an optimally tuned hybrid (PBE-based) gives Ca(OH)2 (P-3m1) a calculated excess of the least direct gap over the band gap, by the optimally tuned hybrid of 0.00 eV, a tuned share of exact exchange at short range of 37.5 % and a spread of the Wannier function that it's tuned on of 1.10 Å².
an optimally tuned hybrid (PBE-based, with a spin-orbit correction) gives LaPoI (P21/c) a calculated excess of the least direct gap over the band gap, by the optimally tuned hybrid of 0.10 eV.
an optimally tuned hybrid (PBE-based, with a spin-orbit correction) predicts that KLiTe (P4/nmm) has a calculated excess of the least direct gap over the band gap, by the optimally tuned hybrid of 0.00 eV.
an optimally tuned hybrid (PBE-based, with a spin-orbit correction) predicts that K2ZnO2 (Ibam) has a calculated excess of the least direct gap over the band gap, by the optimally tuned hybrid of 0.00 eV.
an optimally tuned hybrid (PBE-based, with a spin-orbit correction) gives Ca2BiI (R-3m) a calculated excess of the least direct gap over the band gap, by the optimally tuned hybrid of 0.09 eV.
an optimally tuned hybrid (PBE-based, with a spin-orbit correction) predicts that TlBaOBr (C2/m) has a calculated excess of the least direct gap over the band gap, by the optimally tuned hybrid of 0.13 eV.
an optimally tuned hybrid (PBE-based) gives Na2Al2Si3O10 (P-1) a calculated excess of the least direct gap over the band gap, by the optimally tuned hybrid of 0.00 eV, a tuned share of exact exchange at short range of 36.7 % and a spread of the Wannier function that it's tuned on of 0.83 Å².
an optimally tuned hybrid (PBE-based, with a spin-orbit correction) gives rock-salt silver bromide (Fm-3m) a calculated excess of the least direct gap over the band gap, by the optimally tuned hybrid of 1.60 eV.
an optimally tuned hybrid (PBE-based, with a spin-orbit correction) predicts that ZrS2Cl2 (P-1) has a calculated excess of the least direct gap over the band gap, by the optimally tuned hybrid of 0.05 eV.